Computed values

At the RPBE on r²SCAN+rVV10 geometries level, single Ag atom on free-standing monolayer 1H-WS2 with a V_WS6 vacancy complex (one W and its six S neighbours missing) (remark: the same calculation in r2SCAN+rVV10 missed its lab check; the empty opening is metastable) shows a binding strength at the deepest site, measured from the isolated atom (positive if bound) of 3.88 eV and an energy change from an adatom on the pristine sheet to the most stable site of -3.85 eV.

At the HSE06 ΔSCF on r²SCAN geometries level, the Ag(Zn)-S(O) associate in ZnO (charge -1, atom: S with 3 Zn at 2.22 to 2.23 Å and 1 Ag at 2.45 Å, part of the defect) (remark: such values missed their lab check, which had only other elements) shows a S 2p core-level binding energy shift relative to substitutional S on the O site in charge state 0 of -0.71 eV.

According to optB88-vdW//rev-vdW-DF2, the reaction CHNH2* → CHNH* + H* on Al/Ni-terminated NiAl(110) (remark: not checked against measurements) has a reaction energy E_rxn, non-interacting separate adsorbates of -0.17 eV.

According to r²SCAN with spin–orbit coupling + Boltzmann transport with a constant mean free path, cubic TaBe2 in Fd-3m (r2SCAN structure) (remark: the same calculation in r2SCAN missed its lab check; the mean Hall coefficient's sign depends on the scattering that is assumed) has a normal Hall coefficient at 295 K (low field, negative for n-type conduction) of -1.14 ×10⁻¹⁰ m³/C.

According to transition-state theory on optB88-vdW//r²SCAN+rVV10 (no better than guessing on published processes), the initial uptake of HfCl4 after the inhibitor 3-hexyne (100 Pa; a layer with a one-molecule gap in each cell wherever it stays) on bare Mo(110) vs. a-SiO2 (4.1 OH/nm²) (precursor at 10 Pa) (remark: r2SCAN+rVV10 missed its lab check on sticking probabilities; first steps on ideal surfaces, not a film's selectivity; one patch of a glass that a learned potential made; the limits are for a further step that takes 1 s or no time; the slab has a lower form; this approach missed its lab check on selectivity; uptake on Mo(110) is rough) has a lower limit of log10 of the uptake-rate ratio Mo(110)/SiO2 at 350 °C of -4.0 and an upper limit of the log10 uptake-rate ratio Mo(110)/SiO2 at 350 °C of -3.0.

At the PBEsol with a finer k-mesh on r²SCAN+rVV10 geometries level, a parallel-plate capacitor of wurtzite-type Al0.67Sc0.33N(0001) with both Pt(111) plates grounded (8 cation planes thick, ordered alloy with zigzag chains of the rarer cation, fcc Pt strained to fit the film, abrupt single-domain model, with 1/3 H added for each outermost cation at its top interface, polarized away from the top interface) (remark: not checked against measurements; includes any change in the interface's reconstruction) shows an energy change from the stoichiometric interface (relative to H2 at 0 K, uncorrected) of -0.60 eV per H added.

According to ωB97X-D3(BJ), the reactant complex of the gas-phase protolysis Al(CH3)2Cl + CH3OH → Al(CH3O)(CH3)2 + HCl (singlet) has a separation of the hydrogen and chlorine atoms between which the reaction forms a bond of 3.19 angstrom and a H-Cl MBO (bond formed on reaction) of 0.00.

According to scalar-relativistic MP2, the Be–Ga pair (neutral atoms, isolated) (lowest electronic state found, relative to the separate atoms) (remark: not checked against measurements) has an interaction energy at a separation of 0.8 Å of 59.34 eV, an interaction energy at a separation of 0.9 Å of 38.70 eV, an interaction energy at a separation of 1 Å of 26.16 eV, an interaction energy at a separation of 1.1 Å of 17.99 eV, an interaction energy at a separation of 1.2 Å of 12.38 eV and an interaction energy at a separation of 1.3 Å of 8.438 eV.

According to PBEsol ΔSCF on HSE06 geometries, an O atom (bonded to 1 Al at 1.70 Å and 1 Hf at 1.90 Å with an angle of 147°; 1.5 Å from the defect's centre; 0.4 Å into the amorphous Al2O3 from the interface) at an O vacancy (charge +2; 0.5 Å into the amorphous Al2O3 from the interface) in a stack of amorphous HfO2 on amorphous Al2O3 (remark: atoms' shifts narrowly missed their lab check; one small model of the interface; includes a wider rearrangement of the stack; the band offset between the layers probably has the wrong sign) has a core-level shift (CLS) of O 1s from its mean binding energy inside the pristine (defect-free) amorphous HfO2 of 0.43 eV, an oxygen 1s chemical shift excluding final-state screening, referred to the average photoemission line inside the amorphous HfO2 film without the defect of 0.03 eV and a total minus initial-state O 1s BE shift, both measured from the mean line inside the amorphous HfO2 with the defect absent of 0.40 eV.

At the r²SCAN+rVV10 level, the etch step (*Si)2(*SiCl)Si• + XeF2(g) → (*Si)2(*SiCl)SiF + XeF(g) (the dangling bond taking F from XeF2) on silicon (100) surface in the 2×1 reconstruction with one chlorine atom at each end of every dimer (1.18 nm² cell) shows a zero-point contribution to ΔE_rxn from separated reactants to separated products of 0.00 eV.

At the ωB97X-D3(BJ) level, gaseous TiCpCl2 (name: dichloro(cyclopentadienyl)titanium) shows a smallest titanium–carbon internuclear separation (central atom to ligand) of 2.312 angstrom, a maximum centre-to-ligand Ti–C distance of 2.341 angstrom, a Ti–Cl interatomic distance (central atom to ligand) of 2.232 angstrom, a Cl–Ti–Cl valence angle of 115 °, a minimum Cl–Ti–Cp angle of 121 ° and a θ_max(Cl–Ti–Cp) of 123 °.

At the r2SCAN meta-GGA level, an O atom (bonded to 2 In and 1 Ga; 2.87 Å from the defect) at interstitial H (charge +1; as a hydroxyl; nearest metals Ga at 2.3 Å, Zn at 2.4 Å, Ga at 2.8 Å, In at 3.1 Å and Zn at 3.2 Å) in amorphous In-Ga-Zn oxide (In:Ga:Zn = 4:2:3) (remark: not checked against measurements; a learned potential made the glass; without the cell's charged background, about 0.2 eV higher per unit of positive charge; with the core hole its sign may differ) shows an initial-state O 1s binding energy relative to the average for oxygen in the defect-free film of 0.13 eV and a defect-induced initial-state shift in the O 1s binding energy of the same atom of -0.05 eV.

According to HSE06 on r²SCAN geometries, an O atom (bonded to 3 In and 1 Zn; 2.80 Å from the defect) at an O vacancy (charge +2; the missing O was bonded to 3 In and 1 Ga; nearest metals In at 2.2 Å, Ga at 2.4 Å, In at 2.4 Å, In at 2.6 Å and Ga at 3.4 Å) in amorphous InGaZnO4 (remark: such values missed their lab check; a learned potential made the glass) has a ¹⁷O C_Q of 3.51 MHz.

According to r²SCAN on r²SCAN+rVV10 geometries, a surface N atom (bonded to 2 Si, and to C of the adsorbate; 0.4 Å below the adsorbate-free surface's top heavy atom) beside intact adsorbed RuCp2 on clean β-Si3N4(0001) slab (coverage 0.67 per nm²) (remark: the surface is metastable, as it has a lower form; partly dissociated, with a bond stretched by over 18%) has a net Bader charge of the nitrogen atom in the ground state of -1.93 e and a QTAIM charge of N in the presence of the core hole, including the hole's charge of -1.54 e.

At the r²SCAN+rVV10 with HSE06 band edges level, As(Cd) in hexagonal CdS shows a (0/1+) defect level above the top of the valence band of 1.87 eV and a (0/1+) defect level below the bottom of the conduction band of 0.36 eV.

According to rev-vdW-DF2//r²SCAN+rVV10, (cyclopentadienyl)tris(dimethylamido)hafnium adsorbed on a full inhibitor layer of ethanethiol (bound by EtSH + OH* → C2H5S* + H2O; 3.3 per nm²) on amorphous HfO2 surface bearing 6.7 OH groups per nm² (1.19 nm² cell) (remark: not checked against measurements; one patch of a glass that a learned potential made) has a molecular adsorption energy (negative if bound) of -0.78 eV.

According to PBEsol on r²SCAN+rVV10 geometries, wurtzite AlN with Hf replacing Al at the 180° domain wall on (11-20) (the armchair inversion boundary, charge +1, one defect per 107 Å² of wall, wall moving held flat) (remark: not checked against measurements) has a pristine-wall migration barrier for the same area of wall of 1.873 eV.

At the LAK on r²SCAN geometries level, an O atom (bonded to 1 Ga and 2 Zn; 3.89 Å from the defect) at interstitial H (charge -1; as a hydroxyl; nearest metals Ga at 2.3 Å, Zn at 2.3 Å, In at 2.6 Å, Ga at 2.8 Å and Ga at 3.0 Å) in amorphous oxide with a metal composition of In:Ga:Zn = 1:2:1 (remark: such values missed their lab check; a learned potential made the glass; it may ionize in a larger cell; metals trap two of the electrons, and in HSE06 such forms are almost never as stable as charge +1) shows a ¹⁷O C_Q of 4.91 MHz.

According to rev-vdW-DF2 with HSE06 band edges, Ti(i) in β-Ga2O3 (with the pure elements as reservoirs) (remark: a lower state may be missing; an unsure finite-size correction; not checked against measurements) has a formation energy with the Fermi level at midgap of -3.21 eV and an equilibrium charge state for a mid-gap Fermi level of 4 e.

According to HSE06 on r²SCAN geometries, a Zn atom (bonded to 5 O; 3.97 Å from the defect) at interstitial H (charge -1; as H on metal; nearest metals In at 1.7 Å, Ga at 1.9 Å, Zn at 2.9 Å, Ga at 3.0 Å and Ga at 3.2 Å) in amorphous oxide with a metal composition of In:Ga:Zn = 3:1:2 (remark: such values missed their lab check; a learned potential made the glass; usually not the lowest form at this charge) has a nuclear quadrupole coupling constant C_Q of ⁶⁷Zn of 13.2 MHz.

According to scalar-relativistic Hartree-Fock, the O–S pair (neutral atoms, isolated) (lowest electronic state found, relative to the separate atoms) (remark: not checked against measurements) has an interaction energy at a separation of 0.8 Å of 68.38 eV, an interaction energy at a separation of 0.9 Å of 34.97 eV, an interaction energy at a separation of 1 Å of 16.31 eV, an interaction energy at a separation of 1.1 Å of 6.163 eV, an interaction energy at a separation of 1.2 Å of 0.900 eV and an interaction energy at a separation of 1.3 Å of -1.558 eV.

At the DD-PBE0 level, the Cl_O defect in a-In-Ga-Zn-O with a cation ratio of In:Ga:Zn = 2:1:2 (at an O site originally bonded to Zn at 2.03 Å, Zn at 2.08 Å, In at 2.11 Å, In at 2.25 Å) (remark: a learned potential made the glass; not checked against measurements; one site in one model; includes a lasting rearrangement of the glass) shows a (1-/1+) defect level below the bottom of the conduction band of -0.52 eV.

At the rev-vdW-DF2 level, the band of the bend of OH bonded to three In (the higher in wavenumber of 2 such; 3 modes per cell) on In2O3(111) (bixbyite, hydroxylated, 3.4 bridging OH/nm²) (1.8 nm² cell) (remark: not checked against measurements) shows an IR intensity per cell with the field normal to the surface of 0.5 km/mol.

According to PBEsol + defect scattering theory, N(i) in tetragonal WSi2 in I4/mmm (remark: not checked against measurements; only the initial slope, as a whole at.% may add far less) has an isotropic average of the dilute-limit defect resistivity per at.% of 81.8 μΩ cm per at.%.

According to scalar-relativistic r²SCAN, the F–Ar pair (neutral atoms, isolated) (lowest electronic state found) has an energy of the HOMO with the atoms 0.8 Å apart of -2.75 eV, an energy of the HOMO with the atoms 0.9 Å apart of -2.60 eV, an energy of the HOMO with the atoms 1 Å apart of -2.50 eV, an energy of the HOMO with the atoms 1.1 Å apart of -2.47 eV, an energy of the HOMO with the atoms 1.2 Å apart of -2.60 eV and an energy of the HOMO with the atoms 1.3 Å apart of -3.14 eV.

According to r²SCAN on r²SCAN+rVV10 geometries, a C atom (in C2H5Zn; bonded to 2 H, C and Zn) of reacted ZnEt2 (split into C2H5Zn (on Ge) and C2H5 (on Ge)) on bare Ge(100), with buckled dimers (p(2×2)) (coverage 0.78 per nm²) (remark: other products may be lower) has a net Bader charge of the carbon atom in the ground state of -0.32 e, a QTAIM charge of C in the presence of the core hole, including the hole's charge of -1.13 e and an adsorbate's uptake of Bader electrons in response to core ionisation (overstates the charge transfer) of 0.40.

At the HISS level, N-vacancy defect near the interface between Al2O3 and GaN(0001) (0.9 Å into the GaN from interface 2, the N face, (000-1), of GaN against Al2O3, at a site bonded to 1 Al + 3 Ga) (remark: one site in one model; a metastable level in HSE06; the same calculation in HSE06 missed its lab check) shows an E_t − E_v (+2/+1), GaN of 1.14 eV.

At the HSE06 on r²SCAN+rVV10 geometries level, an isolated slab with 3 metal-atom layers built from bulk non-polar Pbcn Hf0.5Zr0.5O2 in the (101) orientation (indexed on a 4.9 × 5.7 × 5.2 Å cell, Hf and Zr in alternate planes, bare) (remark: not checked against measurements; the film left that phase as it relaxed, and what it became depends on the search; the k-mesh can miss a band edge) shows an ionization energy (IE) on the side with the higher vacuum energy of 7.70 eV, an IP (surface with the lower vacuum level) of 7.71 eV, an electron affinity of the surface with the higher vacuum level of 2.29 eV, an electron affinity of the surface with the lower vacuum level of 2.29 eV and a calculated electronic band gap (counting any surface states) of 5.4 eV.

At the B3LYP-D4/C-PCM level, the intermediate in the aqueous cleavage of the Ga-N bond of Ga(OH)2(H2O)-NH2 (a cluster model of GaN) by H3PO4 (3 further explicit waters, etchant at 1 mol/L, a path on which the metal first binds the new group; at this point: with the bond whole and a new group other than water on the metal) shows a Ga-N bond distance (bond to the leaving group) of 1.985 angstrom.

According to HSE06 on r²SCAN geometries, a Ga atom (with a share of the trapped electrons; neighbours O at 1.83, 1.93 and 1.94 Å; nearest metal Ga at 2.58 Å; 1.51 Å from the defect) at an O vacancy (charge 0; the missing O was bonded to 3 Ga; nearest metals Ga at 1.4 Å, Ga at 1.5 Å, Ga at 2.1 Å, Ga at 3.2 Å and Ga at 3.3 Å) in amorphous gallium-zinc oxide (5:1 Ga:Zn) (remark: such values missed their lab check; a learned potential made the glass) has a quadrupole interaction constant C_Q of the ⁷¹Ga nucleus of -23.0 MHz and an asymmetry parameter η of the electric field gradient tensor of 0.47.

According to transition-state theory on rev-vdW-DF2//r²SCAN+rVV10, MoCl5 adsorbed on a full inhibitor layer of CF3C2H4SH (bound by CF3C2H4SH + OH* → C3H4SF3* + H2O; 2.7 per nm²), less one molecule per cell, on amorphous Al2O3 surface bearing 7.2 OH groups per nm² (1.11 nm² cell) (remark: not checked against measurements; one patch of a glass that a learned potential made; the slab has a lower form; with estimated vibrations) has an activation energy of non-dissociative desorption at 400 °C (Arrhenius) of 1.66 eV, a log10[k_des,mol (s⁻¹)] at 250 °C of 3.4, a log10[k_des,mol (s⁻¹)] at 400 °C of 7.0 and a log10[k_des,mol (s⁻¹)] at 550 °C of 9.2.

According to DFT (PBEsol), 3-atom Sn cluster on the Cu(100) surface (lowest form found, unreacted with the surface) (remark: the same calculation in r2SCAN+rVV10 missed its lab check; the program warned about an electronic state) has a mean adsorption energy per atom relative to free atoms (positive = exothermic) of 4.26 eV.